Calculated properties

HSE06 on r2SCAN geometries gives an O vacancy (charge +1; the missing O was bonded to 3 In and 1 Ga; nearest metals Ga at 1.9 Å, In at 2.1 Å, In at 2.4 Å, In at 2.5 Å and In at 3.7 Å) in amorphous InGaO_x (In/Ga = 3/1) (remark: not checked against measurements; a learned potential made the glass; this form is never the stable one in HSE06) a standard deviation of the full EPR spectrum due to In, Ga and H hyperfine splittings of 64.6 mT, a standard deviation of the full EPR spectrum due to In, Ga and H hyperfine splittings excluding the largest-contributing nucleus of 42.6 mT and a spin participation ratio (as a fraction of a cell of about 180 atoms) of 0.053.

r²SCAN predicts that an O vacancy (charge +1; the missing O was bonded to 2 Ga and 1 Zn; nearest metals Ga at 1.8 Å, Ga at 1.8 Å, Zn at 2.1 Å, Zn at 2.9 Å and Zn at 3.6 Å) in InGaZnO4 in a low-density amorphous state at 5.24 g/cm³ (remark: not checked against measurements; a learned potential made the glass; the structure isn't a minimum in HSE06; this form is never the stable one in HSE06) has a standard deviation of the full EPR spectrum due to In, Ga and H hyperfine splittings of 100.2 mT, a standard deviation of the full EPR spectrum due to In, Ga and H hyperfine splittings excluding the largest-contributing nucleus of 11.1 mT and a spin participation ratio (as a fraction of a cell of about 170 atoms) of 0.032.

r²SCAN gives an O vacancy (charge +1; the missing O was bonded to 2 In and 2 Ga; nearest metals Ga at 1.8 Å, Ga at 1.9 Å, In at 2.6 Å, In at 2.9 Å and Ga at 3.4 Å) in amorphous InGaO_x (In/Ga = 2/1) (remark: not checked against measurements; a learned potential made the glass; this form is never the stable one in HSE06) a standard deviation of the full EPR spectrum due to In, Ga and H hyperfine splittings of 66.2 mT, a standard deviation of the full EPR spectrum due to In, Ga and H hyperfine splittings excluding the largest-contributing nucleus of 15.9 mT and a spin participation ratio (as a fraction of a cell of about 180 atoms) of 0.041.

LAK on r2SCAN geometries gives an O vacancy (charge +1; the missing O was bonded to 1 Ga and 2 Zn; nearest metals Ga at 1.8 Å, Zn at 1.9 Å, Zn at 2.6 Å, Zn at 2.8 Å and Zn at 2.9 Å) in amorphous GaZnO_x (Ga/Zn = 1/5) (remark: not checked against measurements; a learned potential made the glass; this form is never the stable one in HSE06) a standard deviation of the full EPR spectrum due to In, Ga and H hyperfine splittings of 69.6 mT, a standard deviation of the full EPR spectrum due to In, Ga and H hyperfine splittings excluding the largest-contributing nucleus of 0.8 mT and a spin participation ratio (as a fraction of a cell of about 150 atoms) of 0.048.